Formula	Symmetry	Case	Functional	Remark	Result
ordered BeZnS0.5Te1.5	R3m, no. 160	shear strain of +3.38% between the [11-20] and [0001] directions	DFT (PBEsol)	-	energy relative to the unstrained structure 2.333 meV/atom; τ 0.971 GPa
C18H14O2Se2	P-1, no. 2	(010) in-plane biaxial strain of +0.75%	r2SCAN+D3(BJ)	-	energy relative to the unstrained structure 0.068 meV/atom; mean in-plane normal stress in the tension-positive convention 0.144 GPa
Ti3InN	Pm-3m	-2.4% uniaxial strain along [001]	DFT-LDA	-	energy relative to the unstrained structure 2.001 meV/atom; stress along the uniaxial loading direction (positive for tension) -2.882 GPa
scheelite-type CaMoO4	I41/a	+6.75% shear strain between [110] and [001]	vdW-DF2	-	energy relative to the unstrained structure 6.713 meV/atom; τ 2.259 GPa
GaIn5P6	P3m1, no. 156	(0001) in-plane biaxial strain of +2%	GFN1-xTB (tight binding)	-	energy relative to the unstrained structure 7.996 meV/atom; mean in-plane normal stress in the tension-positive convention 2.428 GPa
AlB2-type chromium diboride	-	(0001) in-plane biaxial strain of -1%	HSE06 hybrid DFT	doubtful	energy relative to the unstrained structure 3.716 meV/atom; mean in-plane normal stress in the tension-positive convention -7.567 GPa
NiCo3	I4/mmm, no. 139	-1% [110] uniaxial strain	MEAM (force field)	-	energy relative to the unstrained structure 0.901 meV/atom; stress along the uniaxial loading direction (positive for tension) -2.669 GPa
Zr5Te4	I4/m, no. 87	(001) in-plane biaxial strain of -3%	CHGNet 0.3.0 (machine-learned potential)	-	energy relative to the unstrained structure 9.394 meV/atom; mean in-plane normal stress in the tension-positive convention -1.877 GPa
β-cristobalite SiO2	I-42d	+2.4% biaxial strain in the (100) plane	non-SCC DFTB (tight binding)	-	energy relative to the unstrained structure 5.999 meV/atom; mean in-plane normal stress in the tension-positive convention 2.782 GPa
cubic calcium metasilicate perovskite	Pm-3m, no. 221	-3% [001] uniaxial strain	PET-OMat-S (machine-learned potential)	-	energy relative to the unstrained structure 7.205 meV/atom; stress along the uniaxial loading direction (positive for tension) -8.407 GPa
In2B2PAs3	Cm	+1.5% biaxial strain in the (010) plane, other dimensions held	DFT (PBEsol)	-	energy relative to the unstrained structure 5.549 meV/atom; mean in-plane normal stress in the tension-positive convention 3.036 GPa
Au5Mo	P-62m, no. 189	(0001) in-plane biaxial strain of -1%	EAM (force field)	-	energy relative to the unstrained structure 2.395 meV/atom; mean in-plane normal stress in the tension-positive convention -2.291 GPa
UFeGa5	P4/mmm	+2% uniaxial strain along [110]	SevenNet-0 (machine-learned potential)	-	energy relative to the unstrained structure 1.622 meV/atom; stress along the uniaxial loading direction (positive for tension) 1.539 GPa
Al4CoIr5	P4/mmm, no. 123	(001) in-plane biaxial strain of -0.5%	MACE-MPA-0 (machine-learned potential)	-	energy relative to the unstrained structure 0.518 meV/atom; mean in-plane normal stress in the tension-positive convention -1.257 GPa
Ba3SrCu4O8	Cm	+1% biaxial strain in the (010) plane	optPBE-vdW	doubtful	energy relative to the unstrained structure 1.459 meV/atom
In2Au5Cu	Pmm2, no. 25	(010) in-plane biaxial strain of +2%, no out-of-plane cell relaxation	r2SCAN meta-GGA	-	energy relative to the unstrained structure 10.30 meV/atom; mean in-plane normal stress in the tension-positive convention 4.385 GPa